DFT results

Q: What does PBE+U give for Sr4LaV5O15 [C2/m, #12]?
A: The calculated band gap on the k-point mesh, which may exceed the true gap (0 if below 0.1 eV) is 0.00 eV.

Task: estimate the DFT-PBE result for ZrO2 [P42/nmc, #137] (-4.5% biaxial strain in (100), no Poisson relaxation).
Answer: effective mass of electrons 0.75 m₀

Task: estimate the PET-OMat-S (machine-learned potential) result for PbGe2Te2Se [P1, #1].
Answer: formation enthalpy -0.23 eV per atom

Task: estimate the HSE06@PBE result for CaZn3O4 [Pmm2, #25].
Answer: calculated band-gap energy 2.97 eV

Task: estimate the PET-OMat-S (machine-learned potential) result for GeSi7 [Pmm2, #25] (at 2 GPa).
Answer: volume per atom 20.3 A^3/atom

Task: estimate the DFT (LDA) result for MnFe [P-6m2, #187].
Answer: lowest Γ-point phonon frequency excluding acoustic modes (imaginary reported as negative) 220.3 cm⁻¹

Q: What does DFT-PBE give for Cd2SeTe [R3m, #160] (-2% biaxial strain parallel to (0001))?
A: The lattice strain perpendicular to the (0001) planes is 1.609 %.

Q: What does DFT-PBE give for HfZrO3Se [Pmm2, #25] (remark: doubtful: it relaxed to a cell whose proportions differ from the given one's by over 8%)?
A: The directionally averaged hole effective mass (harmonic mean) is 1.148 m₀.

Task: estimate the PW91 result for KCuAgI3 [Pmm2, #25].
Answer: effective mass of electrons 0.21 m₀

Task: estimate the DFT-PBE result for MgCdZnS3 [P3m1].
Answer: lowest Γ-point phonon frequency excluding acoustic modes (imaginary reported as negative) 48.93 cm⁻¹, relative permittivity εr (electronic contribution, averaged over directions) 5.326 and static refractive index n(0) averaged over directions 2.308

Q: What does DFT-r2SCAN give for rock-salt VH [Fm-3m, #225] (remark: without LO-TO splitting)?
A: The maximum zone-center phonon frequency (no LO-TO splitting) is 1039 cm⁻¹.

Q: What does PET-OMat-S (machine-learned potential) give for In2GaSb3 [Imm2, #44] (in the unit cell of In2AlSb3)?
A: The bulk modulus B0 is 38 GPa.